Simulation summary

the aqueous cleavage of the Si-N bond of Si(NH2)2F-NHSiH3 (a cluster model of silicon nitride) by acid hydrolysis with H3O⁺, 4 further explicit waters, etchant at 1 mol/L, associative path
functional: ωB97M-V/C-PCM//B3LYP-D4
remark: this method missed its lab check; in ωB97M-V/SMD it lies below a neighboring minimum, so is no barrier from that side
Gibbs energy of the second transition state relative to the separated reactants (H transfer, 25 °C): -17.8 kJ/mol

water-induced Si–F bond rupture facilitated by NH3 in Si(OSiH3)3–F (a cluster mimicking fluorinated SiO2) under aqueous conditions, 1 M etchant, 3 more waters treated explicitly, associative channel
functional: ωB97M-V/C-PCM//B3LYP-D4
remark: this method missed its lab check; in ωB97M-V/SMD it lies below a neighboring minimum, so is no barrier from that side
Gibbs energy of the second transition state relative to the separated reactants (H transfer, 25 °C): 34.7 kJ/mol

aqueous Ti-O scission with HF as the etching species (TiF3-OTi(OH)3 cluster for TiO2), 3 additional explicit waters, etchant concentration 1 mol/L, via initial coordination of the entering group to the metal
functional: ωB97M-V/SMD//B3LYP-D4
remark: this method missed its lab check; no saddle was found, so a constrained structure stands in for it; includes the metal's uptake of water; the metal may hold too few waters; forms with a further bridge, which can be much lower, were left out
Gibbs energy of the second transition state relative to the separated reactants (Ti-O breaks, 25 °C): -10.7 kJ/mol

aqueous cleavage of the Si-P bond of SiH2(OH)-PH2 (a cluster model of phosphorus-doped silicon) by HF, 1 M etchant, 3 more waters treated explicitly, associative channel
functional: PBE0-D3(BJ)/SMD//B3LYP-D4
remark: this method missed its lab check; in ωB97M-V/SMD it lies below a neighboring minimum, so is no barrier from that side
Gibbs energy of the second transition state relative to the separated reactants (Si-P breaks and H transfer, 25 °C): 45.6 kJ/mol

the aqueous cleavage of the Si-O bond of Si(OSiH3)3-OH (a cluster model of SiO2) by HF with acetic acid, 3 further explicit waters, etchant at 1 mol/L, its parts already together, associative path
functional: ωB97M-V/C-PCM//B3LYP-D4
remark: this method missed its lab check; in ωB97M-V/SMD it lies below a neighboring minimum, so is no barrier from that side
Gibbs energy of the second transition state relative to the separated reactants (H transfer, 25 °C): 43.6 kJ/mol

the aqueous oxidation of the Ge-Si bond of GeH(SiH3)F-SiH3 (a cluster model of SiGe) by H2O2, 3 further explicit waters, etchant at 1 mol/L, multistep oxidation
functional: PBE0-D3(BJ)/SMD//B3LYP-D4
remark: this method missed its lab check; no saddle was found, so a constrained structure stands in for it
Gibbs energy of the second transition state relative to the separated reactants (Ge-Si breaks, 25 °C): 95.6 kJ/mol

the aqueous cleavage of the Si-O bond of Si(OSiH3)2F-OSiH3 (a cluster model of SiO2) by H3PO4 with H3O⁺, 3 further explicit waters, etchant at 1 mol/L, its parts already together, associative path
functional: LC-ωPBE-D3(BJ)/SMD//B3LYP-D4
remark: this method missed its lab check; in ωB97M-V/SMD it lies below a neighboring minimum, so is no barrier from that side
Gibbs energy of the second transition state relative to the separated reactants (H transfer, 25 °C): 48.6 kJ/mol

Si–Si bond cleavage in the SiGe cluster model SiH(GeH3)2-SiH3 by HF2⁻ in aqueous solution, 1 M etchant, 3 more waters treated explicitly, associative channel
functional: LC-ωPBE-D3(BJ)/SMD//B3LYP-D4
remark: this method missed its lab check; no saddle was found, so a constrained structure stands in for it
Gibbs energy of the second transition state relative to the separated reactants (Si-Si breaks, 25 °C): 136.5 kJ/mol